harmonic transition-state theory on optB88-vdW//rev-vdW-DF2 run on reaction Si2Cl6* → 2 SiCl3* on Ni/Si-terminated NiSi(010) (axes b < a < c) (remark: the same calculation in rev-vdW-DF2 missed its lab check on barriers; a lower path, on which other bonds change too, may exist; DFT didn't follow the whole path) finished: log10(k1/s⁻¹), forward step, T = 200 °C = 8.6, log10(k1/s⁻¹), forward step, T = 300 °C = 9.3, log10(k1/s⁻¹), forward step, T = 400 °C = 9.7, log₁₀(k_−1/s⁻¹), reverse step, per site with θ = 1 for each reacting adsorbate, T = 300 °C = -4.3, log10 of the fraction of gas-phase collisions with the surface that lead to reaction at 300 °C = -2.0
ωB97X-D3(BJ) run on SiH3OCH3 + AlH3 → SiH4 + AlH2(CH3O) (gas-phase ligand exchange) finished: entropy of reaction at 298 K and 1 bar = -4.0 J/(mol K), zero-point energy correction to the reaction enthalpy = 2.4 kJ mol⁻¹
HSE06 hybrid DFT run on A-lanthanum oxide, Cu(La) center, charge +2, spin 1, about C1 symmetry, nucleus: La with 7 O at 2.29 to 2.69 Å, 2.67 Å from the atom with the most spin (remark: a lower, rearranged state exists) finished: spin density integrated over the atom's Voronoi cell = 0.014 electrons, site-projected net spin of s character (PAW sphere) = 0.001 electrons, spin-up minus spin-down p occupation in the atom's PAW sphere = 0.012 electrons, Nd↑ − Nd↓ in the atom's PAW sphere = -0.003 electrons, f-projected spin magnetization within the atom's PAW sphere = 0.003 electrons
RPBE run on isolated Mo adatom on Cu(111) with 25% Mn in the top layer (remark: the same calculation in r2SCAN+rVV10 missed its lab check on metal adatoms; functionals disagree on its spin; the added element's arrangement is assumed) finished: ΔE_ads from the free atom (negative = exothermic) = -2.759 eV
r2SCAN+rVV10 run on HfO2(-111) (monoclinic, clean surface), surface O atom (bonded to 2 Hf, and to Ti of the adsorbate; 0.2 Å above the adsorbate-free surface's top heavy atom) beside reacted TiI4 (split into I3Ti (on Hf and O) and I (on Hf)), at a coverage of 0.76/nm² (remark: other products may be lower) finished: smallest bond length d(O–Hf) = 2.22 Å, distance from O to its farthest bonded Hf neighbor = 2.24 Å, interatomic distance of the O-Ti bond (substrate to adsorbate) = 1.76 Å
r2SCAN+rVV10 run on nonpolar orthorhombic Pbcn polymorph of HfO2 at cation fractions of 12.5% Y and 6.25% W, σ = 0, single SQS configuration, Hf26Y4W2O64 (remark: not checked against measurements) finished: smallest pseudocubic lattice constant = 4.947 Å, intermediate edge length of the pseudocubic cell = 5.216 Å, pseudocubic long-axis length = 5.722 Å
HSE06 hybrid DFT run on Bi3SbTe6 (R-3m, no. 166), Ag(i) center, ordered structure, atoms exchanged with the bulk elements (remark: a lower state may be missing; not checked against measurements) finished: formation energy ΔEf with the Fermi level at the center of the bandgap = 0.22 eV, most stable charge state with the Fermi level at midgap = 1 e, energy of formation for net charge +1 with the electron chemical potential at the VBM = -0.14 eV
HSE06 hybrid DFT run on rhombohedral perovskite lanthanum aluminate, Ca(La) center, minimum-energy configuration at every charge state (remark: rough, as the host's stress is far from linear; the supercell may bias an open shell's anisotropy; not checked against measurements) finished: minimum principal component of the elastic dipole tensor for q = 0 (positive = expansive) = -8.9 eV, second-largest principal component of the elastic dipole tensor for charge state 0 (positive if the defect expands the lattice) = -0.6 eV, highest principal component of the elastic dipole tensor, P_max (charge state 0, positive for expansion of the host) = 2.9 eV
HSE06-D3(BJ)//r2SCAN+rVV10 run on F-covered α-cristobalite SiO2(101), 4.9 F per nm², ligand transfer F* + CCl4 → Cl* + CFCl3, which hands Cl to a top Si atom (originally bonded to 3 O and 1 F), in-plane supercell area: 1.63 nm2 (remark: not checked against measurements) finished: initial-state adsorption energy E_ads (negative values indicate binding) = -0.37 eV, reaction energy ΔE = E(separated products) − E(separated reactants) = 0.23 eV, energy of reaction from the isolated reactants to the adsorbed products, without desorption = -0.11 eV, reaction energy of the product desorption step = 0.35 eV
GGA-PBEsol run on a-Ta2O5 (4.7 OH/nm²), band of the bend of OH bonded to Ta (the 3rd highest in wavenumber of 3 such; one mode per cell), slab model with a cell area of 1.3 nm² (remark: not checked against measurements; one small patch, and a learned potential made the glass; less sure, as it couples to atoms that were held) finished: out-of-plane IR intensity per cell = 93 km/mol
HSE06 hybrid DFT run on diamond-cubic germanium, W(Ge) center, at the measured lattice, charge -1, spin 1/2, about D2d symmetry, nucleus: Ge with 4 Ge at 2.45 Å, 6.17 Å from the atom with the most spin, mean of 4 alike (remark: the isotropic part lacks core polarization) finished: ⁷³Ge isotropic HF parameter a = -1.06 MHz, uniaxial part (A∥ − A_iso)/2 of the Ge-73 hyperfine tensor = -0.15 MHz
DD-RSH-CAM run on ordered In0.25Al0.75P (P-43m, no. 215), Si(i) center, ordered alloy (remark: a lower state may be missing; the guest may have taken a host atom's site; this method missed its lab check) finished: highest stable defect charge state = 4 e
r2SCAN on r2SCAN+rVV10 geometries run on substrate-free TiO2 film (tetragonal rutile, P42/mnm) with (110) orientation and 6 layers of cations, 2x1 cell, bare film, In-doped at 2 Ti sites with 1 O vacancy, cell area 38 Å², dopants in the 2nd cation layer (remark: the same calculation in r2SCAN+rVV10 missed its lab check) finished: ΔE_seg(In) relative to the middle of the film, < 0 if favorable = -0.131 eV per In
binary-encounter-Bethe (BEB) theory on G0W0 levels//ωB97X-D3(BJ) run on gaseous InF3(CO), name: carbonyltrifluoroindium (remark: this method missed its lab check) finished: peak electron-impact TICS = 10.2 Å²
r2SCAN meta-GGA run on amorphous In-Ga-Zn-O (In:Ga:Zn = 5:1:6), In atom (with a share of the trapped electrons; neighbours O at 2.10, 2.29 and 2.31 Å; nearest metal In at 3.26 Å; 1.68 Å from the defect) at an O vacancy with one H 3.2 Å away (charge -1; as H on metal; the missing O was bonded to 1 In, 1 Ga and 1 Zn; the metals nearest to the vacant site are In at 1.7 Å, In at 2.0 Å, In at 2.3 Å, Zn at 2.3 Å and Zn at 3.7 Å) (remark: such values missed their lab check, which had only other elements; a learned potential made the glass; the structure isn't a minimum in HSE06; metals trap two of the electrons, and in HSE06 such forms are almost never as stable as charge +1) finished: nuclear quadrupole interaction constant C_Q(¹¹⁵In) = -257 MHz, asymmetry ηQ of the quadrupole coupling tensor = 0.77
r2SCAN+rVV10 run on lone H2 molecule on pristine, unsupported monolayer 1H-MoS2, at the transition state for permeation (remark: the gas bonds to the opening on its way, and may stay there; the molecule splits and forms again on the way) finished: center-of-mass height h_COM measured from the sheet midplane = 0.01 Å, θ_tilt of the molecular axis from the sheet normal = 42 degrees, molecular Bader charge = -0.09 e, shortest H(molecule)–Mo(sheet) distance = 1.84 Å, H-H bond distance in the molecule = 1.015 Å, mean outward in-plane relaxation of the nearest atoms around the opening, away from the guest = 0.18 Å
rev-vdW-DF2 run on β-Si3N4(0001) with 6.0 NH2 and 6.0 NH per nm², band of the N-H stretch of weakly hydrogen-bonded NH bonded to Ru and Si (one mode per cell) at the reacting site after the step N-H* + Ru(EtCp)(dmpd) → N-Ru(EtCp)* + Hdmpd (dmpd = 2,4-dimethylpentadienyl), 1.5 nm² cell (remark: such values missed their lab check in r2SCAN+rVV10; the product may have lower forms) finished: ω_harm = 3415 1/cm
HSE06 on r2SCAN geometries run on gallium zinc oxide (amorphous, 2 Ga per 1 Zn), Ga atom (bonded to 4 O; 2.67 Å from the defect) at an O vacancy (charge +2; the missing O was bonded to 2 Ga and 1 Zn; nearest metals Zn at 2.2 Å, Ga at 2.7 Å, Ga at 3.3 Å, Ga at 3.5 Å and Zn at 3.5 Å) (remark: such values missed their lab check; a learned potential made the glass) finished: ⁷¹Ga NMR quadrupolar coupling parameter C_Q = -15.2 MHz
PBEsol on HSE06 geometries run on HfO2/SiO2 on a (001)-oriented silicon substrate, O vacancy (charge 0; 1.1 Å into the amorphous HfO2 from the SiO2/HfO2 interface nearest the channel's upper face; nearest its centre are Hf at 2.0 Å, Hf at 2.1 Å and Hf at 2.2 Å) in a stack (remark: atoms' shifts narrowly missed their lab check; one small model of the interface) finished: defect-induced initial-state O 1s CLS of a single atom at 3.4 Å from the centre of the defect = -0.02 eV, defect-induced initial-state O 1s CLS of a single atom at 3.5 Å from the centre of the defect = 0.00 eV, defect-induced initial-state Si 2p CLS of a single atom at 3.6 Å from the centre of the defect = 0.04 eV
rev-vdW-DF2 + harmonic transition-state theory run on out-diffusion of C at the ferromagnetically ordered Ni(111) surface, from the preferred subsurface site in the top 2.15 Å to the preferred adsorption site, at 2.1 C atoms per nm² (remark: this method missed its lab check) finished: rate constant at 200 °C expressed as log₁₀(k/s⁻¹) = -0.8, rate constant at 300 °C expressed as log₁₀(k/s⁻¹) = 1.6, rate constant at 400 °C expressed as log₁₀(k/s⁻¹) = 3.3
r2SCAN with a full core hole run on amorphous In-Ga-Zn oxide (In:Ga:Zn = 3:2:1), O atom (neighbours Ga at 1.81 Å (which has 4 O), Zn at 1.98 Å (5 O), In at 2.09 Å (5 O); 2.96 Å from the defect) at an O vacancy (charge +2; the missing O was bonded to 3 In and 1 Ga; nearest metals Ga at 2.1 Å, In at 2.3 Å, In at 2.4 Å, In at 2.8 Å and Zn at 2.9 Å), 1 eV broadening, energy scale calibrated to ZnO's measured peak (remark: not checked against measurements; a learned potential made the glass; includes a lasting rearrangement of the glass) finished: oxygen K-edge photoabsorption cross section at peak 1 of 3 = 1.00 Mb, O K-edge XAS peak cross-section (peak 2 of 3) = 0.78 Mb, O K-edge NEXAFS cross section at the 3rd of 3 maxima = 0.36 Mb
DD-r2SCAN run on zinc-blende ZnSe, Au(Zn) center, minimum-energy configuration at every charge state (remark: not checked against measurements) finished: (0/-1) thermodynamic transition level above the valence band edge = 0.87 eV, dε(0/-1)/dP, referenced to the VBM = 1 meV/GPa, pressure coefficient of the depth of the (0/-1) charge transition level below the conduction band edge = 69 meV/GPa; vs expt.: ZnSe (F-43m): defect level above the valence band 550 meV (for Au, acceptor, approximate value, unstrained ZnSe)
LAK on r2SCAN geometries run on amorphous In-Ga oxide (In:Ga = 3:1), In atom (bonded to 5 O; to 6 O without the defect; 2.43 Å from the defect) at interstitial H (charge -1; as a hydroxyl; nearest metals Ga at 2.3 Å, In at 2.4 Å, Ga at 2.6 Å, In at 2.6 Å and In at 3.4 Å) (remark: such values missed their lab check, which had only other elements; a learned potential made the glass; it may ionize in a larger cell; metals trap two of the electrons, and in HSE06 such forms are almost never as stable as charge +1) finished: nuclear quadrupole interaction constant C_Q(¹¹⁵In) = 310 MHz
r2SCAN meta-GGA run on calcium oxide (Fm-3m, no. 225), tensile axis ∥ [111], all other σij = 0 (remark: past the first instability in r2SCAN) finished: lateral strain ε_lat parallel to [1-10] at 20% axial extension = -1.9 %, lateral strain ε_lat parallel to [1-10] at 22.5% axial extension = -1.7 %, lateral strain ε_lat parallel to [1-10] at 25% axial extension = -1.5 %, lateral strain ε_lat parallel to [1-10] at 27.5% axial extension = -1.1 %, lateral strain ε_lat parallel to [1-10] at 30% axial extension = -0.7 %, lateral strain ε_lat parallel to [1-10] at 32.5% axial extension = -0.4 %
rev-vdW-DF2//r2SCAN+rVV10 run on a rearranged form of fluorinated rutile TiO2(110), with terminal F and bridging F, after replacing 5.2 O per nm² by 2 F each, 1.15 nm² cell (remark: a rebuilt layer, which a real surface needn't reach; sensitive to the slab's thickness) finished: surface-modification-induced change in vacuum level relative to the electrostatic potential at the slab center = 0.31 eV
harmonic transition-state theory on optB88-vdW//rev-vdW-DF2 run on CH3CH2I(ads) → CH2CH2I(ads) + H(ads) on MeCp-covered Rh(111) (1.9 MeCp/nm²), periodic surface cell of 1.57 square nanometres (remark: the same calculation in rev-vdW-DF2 missed its lab check on clean surfaces' barriers; only an estimate, as no saddle converged; may be too fast, as any rise to the separated fragments isn't counted; a reactant or product has no intact minimum; further bonds break past the saddle) finished: log10(k1/s⁻¹), forward step, T = 200 °C = 2.8, log10(k1/s⁻¹), forward step, T = 300 °C = 4.5, log10(k1/s⁻¹), forward step, T = 400 °C = 5.7
HSE06 on r2SCAN geometries run on amorphous In-Ga-Zn-O (In:Ga:Zn = 2:3:1), Ga atom (bonded to 5 O; 2.88 Å from the defect) at an O vacancy holding two H (charge +2; as one H on metal and a hydroxyl; the missing O was bonded to 1 In and 2 Ga; nearest metals Ga at 1.8 Å, In at 2.2 Å, Ga at 2.5 Å, Ga at 3.4 Å and Ga at 3.8 Å) (remark: such values missed their lab check; a learned potential made the glass) finished: ⁷¹Ga NMR quadrupolar coupling parameter C_Q = 8.9 MHz
DD-r2SCAN run on β-Ga2O3 (C2/m), S on O's site next to a vacancy of Ga, on the Ga site with 4 O neighbours at a mean 1.84 Å and the O site with 3 Ga neighbours at a mean 1.87 Å, net spin 1 μB at charge 0 and 0 μB at charge -1 (remark: the same atoms are lower as another defect; such barriers missed their lab check, and real ones can be far lower) finished: classical activation energy for electron capture at charge 0, from the CC diagram = 0.04 eV, Marcus-theory energy barrier to electron capture, initial charge 0 = 0.05 eV
HSE06 on r2SCAN geometries run on amorphous In-Ga-Zn-O (In:Ga:Zn = 3:1:1), In atom (bonded to 5 O at 2.03 to 2.27 Å), undefected host, quenched structure no. 5 (remark: such values missed their lab check, which had only other elements; a learned potential made the glass) finished: nuclear quadrupole interaction constant C_Q(¹¹⁵In) = -228 MHz
RPBE ΔSCF on r2SCAN+rVV10 geometries run on adsorbate-free Ru (0001) facet, surface Ru atom (bonded to H and 9 Ru; level with the adsorbate-free surface's top heavy atom; one of 4 alike) beside intact adsorbed Hf(NEt2)4, at a coverage of 0.63/nm² (remark: its lab check passed, but had no case like this) finished: Ru 3d5/2 binding energy (referenced to the Fermi level, calibrated to one measured line) = 279.68 eV, XPS chemical shift of Ru 3d5/2 from the substrate component = -0.32 eV
HSE06 on r2SCAN geometries run on amorphous In-Ga-Zn oxide (In:Ga:Zn = 1:3:6), O atom (bonded to 1 In, 2 Ga and 1 Zn; 3.32 Å from the defect) at an O vacancy (charge 0; the missing O was bonded to 2 Ga and 2 Zn; nearest metals Ga at 1.5 Å, Zn at 1.6 Å, Zn at 2.3 Å, Ga at 2.7 Å and Ga at 3.5 Å) (remark: such values missed their lab check; a learned potential made the glass) finished: ¹⁷O quadrupolar coupling constant C_Q = -1.41 MHz
HSE06 hybrid DFT run on Si vacancy near the interface of ZrO2/SiO2 on Si (001), interface 1: upper (001) face of Si next to SiO2, distance into Si: 7.2 Å, site coordination: 4 Si (remark: one site in one model; the defect moves or rebonds away from this site) finished: net spin moment of the cell at charge -1 = 1 Bohr magnetons, shortest Si···Si separation across the vacancy, charge state -1 = 2.42 Å, largest Hirshfeld atomic magnetic moment, on Si, in charge state -1 = 0.44 Bohr magnetons